Within hybrid DFT (HSE06), an O vacancy with added NH near the interface of amorphous Al2O3 on ZnO(11-20) (a-Al2O3 side of interface 1, d = 0.5 Å) (remark: one site in one model; a lower structure may be missing; its depth differs with its charge; not checked against measurements) is found to have a ΔE_pass vs. N2 and H2 molecules, Fermi level at the ZnO midgap (exothermic < 0) of 1.87 eV and a passivation reaction energy (negative if exothermic) from NH3, releasing H2 (Fermi level at mid-gap of ZnO) of 2.98 eV. a Si dangling bond (backed by three O) with added NH2 near the interface of SiO2 on Si0.75Ge0.25(001) strained to Si (3.6 Å into the amorphous SiO2 from interface 2) was studied in DFT (r2SCAN) (remark: one site in one model; the site was built around H, so may be tight; a lower structure may be missing; not checked against measurements), where its ΔE_pass vs. N2 and H2 molecules, Fermi level at the Si0.75Ge0.25 midgap (exothermic < 0) equals -3.46 eV and its passivation reaction energy (negative if exothermic) from NH3, releasing 1/2 H2, Fermi level at mid-gap of Si0.75Ge0.25 equals -2.47 eV. Within DFT (r2SCAN), a NH2-treated Ga dangling bond (N3 back-bonded) near the SiO2/GaN interface on the polar faces (distance from interface 1 0.7 Å, within GaN, (0001) Ga-face in contact with SiO2) (remark: one site in one model; the site was built around H, so may be tight; a lower structure may be missing; the passivant also bonds to other atoms; its depth differs with its charge; not checked against measurements) is found to have a ΔE_pass vs. N2 and H2 molecules, Fermi level at the GaN midgap (exothermic < 0) of -1.49 eV and a passivation reaction energy (negative if exothermic) from NH3, releasing 1/2 H2, Fermi level at mid-gap of GaN of -0.50 eV.